1. pristine Rh(111), band of the rock of CH3 bonded to Al and Rh (the higher in wavenumber of 2 such; one mode per cell) at the reacting site after the step AlMe3 → AlMe2* + Me*, cell covering 1.0 square nanometres: r2SCAN+rVV10 (remark: not checked against measurements; the product may have lower forms) infrared intensity (per cell, field normal to the surface) 0.0 km/mol
2. diamond-cubic Ge (space group No. 227), Sb–vacancy pair (E center), at the measured lattice, charge -3, atom: Sb with 6 Ge at 2.66 to 3.28 Å, part of the defect: PBEsol ΔSCF on r2SCAN geometries (remark: such values missed their lab check, which had only other elements; one k-point can split like atoms by about 0.3 eV; less sure, as charge may have moved towards the hole) core-level Sb 3d binding-energy shift (relative to Sb on Ge's site at charge +1) -1.26 eV
3. unsupported (100) nanosheet comprising 6 cationic layers of antipolar Pbca-Hf0.5Zr0.5O2, indices in the a, b, c = 10.0, 5.2, 5.1 Å setting, Hf/Zr alternating plane by plane, after adsorption of 2 HF per side per 27 Å² cell: r2SCAN+rVV10 (remark: not checked against measurements; the bare film is only metastable; sensitive to the arrangement of H) change in ionisation energy from the bare film (from the bulk band edge, mean of both faces) 0.21 eV
4. bixbyite In2O3 (space group Ia-3), Zn on In's site, C2-symmetric In site, neutral, 1 unpaired electron, 1e20 defects/cm³: PBEsol (partly with r2SCAN force constants) + T-matrix and Boltzmann transport (remark: the same calculation in r2SCAN missed its lab check; leaves out scattering by the defect's spin or reorientation; the change in the bonds probably reaches beyond the atoms calculated; sensitive to a small gap between the defect's levels) reduction of the lattice thermal conductivity at 300 K 7.5 %, added thermal resistivity at 300 K 6.3 m K/kW
5. In on Hf's site near the interface of amorphous HfO2 on amorphous In3GaZn2O8, 0.7 Å into the amorphous HfO2 from interface 2, at a site bonded to 8 O: HSE06 (remark: one site in one model; includes a wider rearrangement of the stack; involves a charge at which the stack's own anions bond to each other; this method missed its lab check) effective correlation energy U (charge 0) -0.26 eV
6. single Cr atom inserted into an amorphous SiCN:H network with 39 at.% H, charge state 0, ground-state site in each structural model, averaged over models: DD-PBE0 on r2SCAN geometries (remark: not checked against measurements; the glass is a bond-switching model) solution energy (against a free Cr atom) -1.44 eV
7. InGaZnO4 in a low-density amorphous state at 5.24 g/cm³, In atom (neighbours O at 2.05, 2.06, 2.17 and 2.24 Å; nearest metal Zn at 3.00 Å; 4.99 Å from the defect) at an O vacancy with one H 3.9 Å away (charge 0; as H on metal; the missing O was bonded to 1 In, 2 Ga and 1 Zn; the metals nearest to the vacant site are In at 2.0 Å, Zn at 2.3 Å, Zn at 2.4 Å, In at 2.6 Å and Zn at 3.5 Å): r2SCAN (remark: a learned potential made the glass; it may ionize in a larger cell; this form is never the stable one in HSE06) net s spin on the atom (in its PAW sphere) 0.008 electrons, net p spin on the atom (in its PAW sphere) 0.002 electrons, net d spin on the atom (in its PAW sphere) 0.000 electrons
8. HCOOH* → COOH* + H* on Ru(0001) precovered with 5.9 O/nm², 1.02 nm² of surface per periodic cell: optB88-vdW//rev-vdW-DF2 (remark: the same calculation in rev-vdW-DF2 missed its lab check on clean surfaces' barriers; the barrier may be too high, as the path starts above the reactants' lowest state) activation barrier from the adsorbed reactant 0.99 eV, reverse activation barrier from the separately adsorbed products 0.93 eV, energy of the transition state less that on the clean surface, both relative to the gas 0.46 eV
9. monoclinic ZrO2 (space group No. 14), Zr-site Ir, net magnetization 3 μB (q = +2), 2 μB (q = +1): HSE06 (remark: the spin is unsure) mass-weighted displacement ΔQ between the charge states (+2/+1) 1.68 amu^½ Å, largest displacement of an atom between the charge states (+2/+1) 0.16 Å
10. fluorine incorporated in place of oxygen in the amorphous Ga2O3 network, in place of an O atom that had three Ga nearest neighbors at 1.82, 1.87 and 2.16 Å: r2SCAN (remark: a learned potential made the glass; not checked against measurements; one site in one model) Fermi level, counted upwards from the conduction band minimum, at which the ion takes two electrons and parts into a neutral O vacancy and a distant ion (charge +1) 0.10 eV
11. diamond cubic Si (space group Fd-3m), Ge on Si's site next to interstitial Si, net spin 0 μB at charge +2 and 1 μB at charge +1: DD-r2SCAN (remark: one charge is never the lowest (negative U); the carrier changes its orbital on the way; such barriers missed their lab check, and real ones can be far lower) classical capture barrier from the configuration-coordinate curves (hole capture at charge +1) 0.04 eV, Marcus capture barrier (hole capture at charge +1) 0.09 eV
12. conversion of HF and SiF3(CH2NH2) to CH3(NH2) and SiF4 in an aqueous medium, 1 M undissociated species in pure water, implicit solvent only: LC-ωPBE-D3(BJ)/SMD//B3LYP-D4 (remark: checked against only a few measurements; the continuum hydrates HF too weakly) Gibbs energy of reaction at 25 °C -108.9 kJ/mol
13. O vacancy near the interface of SiO2 on relaxed Si0.25Ge0.75(001), z = 4.0 Å into a-SiO2 (z = 0 at interface 1), bonding neighbors: 2 Si: HISS (remark: one site in one model; one charge is only metastable; the same calculation in HSE06 missed its lab check) transition level above valence band of Si0.25Ge0.75 (+1/0) -2.61 eV
14. trigonal Ta2C (space group No. 164), O_i diffusion, highest-D direction, (001) in-plane: r2SCAN+rVV10 + harmonic transition-state theory on rescaled r2SCAN geometries and vibrations (remark: not checked against measurements; one saddle of the network is mostly a move of host atoms, with an assumed prefactor) log10 of the diffusivity in m²/s (100 °C) -31.0, log10 of the diffusivity in m²/s (400 °C) -20.1, log10 of the diffusivity in m²/s (800 °C) -15.0, activation energy of diffusion (Arrhenius slope at 400 °C) 1.82 eV, log10 of the diffusion prefactor D0 in m²/s (400 °C) -6.4
15. 2H-AlN, Al-site Sc adjacent to Al-site Zr, ground-state configuration in each charge state: HSE06 (remark: not checked against measurements) relaxation volume (charge +1, Fermi level at the valence band top) 15.1 Å³, relaxation volume (charge +1, Fermi level at the conduction band bottom) 22.1 Å³, slope of the formation energy with tensile biaxial strain in the (001) plane (charge +1, Fermi level at the valence band top) -316 meV/%, slope of the formation energy with tensile strain under uniaxial stress along [100] (charge +1, Fermi level at the valence band top, minimum over orientations) -117 meV/%, slope of the formation energy with tensile strain under uniaxial stress along [100] (charge +1, Fermi level at the valence band top, maximum over orientations) -110 meV/%
16. Ti at the Σ5(001) twist GB in fcc Al, Al-site substitution, solute areal density 2.51 nm⁻²: r2SCAN + Landauer transport (remark: this method missed its lab check on pure metals' clean boundaries; may not be converged) specific resistance added to the clean boundary's 0.296 fΩ m², specific resistance 0.577 fΩ m², mean electron reflection probability 45.8 %, Landauer conductance per area 0.7932 ×10¹⁵ S/m²